First-principles data

Q: What does r2SCAN meta-GGA give for Li9MoN5 (I-4)?
A: The magnetic moment per atom is 0.00 μB/atom.

Task: estimate the r2SCAN meta-GGA result for the (110) surface of BePdCl6 (P1).
Answer: surface energy σ 0.05 J/m²